* La₄Rh₃Zn intermetallic in Pmm2: r2SCAN zinc electric field gradient (Vzz) 6.26 ×10²¹ V/m², EFG asymmetry parameter η at the Zn site 0.50, Zn NQCC (absolute value) 18.5 MHz, maximum zinc nuclear quadrupole resonance (NQR) frequency 5.31 MHz
* Sc₂PtZn₁₆ intermetallic in R3m: r2SCAN real relative permittivity (n² − k²) at 633 nm -0.64, imaginary part of the dielectric function at 633 nm 20
* NbOBr₂Cl in C2: r²SCAN+rVV10 average Bader charge of Nb 2.48 e, average Bader charge of O -1.07 e, average Bader charge of Br -0.46 e, average Bader charge of Cl -0.49 e
* iron indium oxide (FeInO) in P4/mmm: r²SCAN+rVV10 net magnetic moment μ 0.00 μB/atom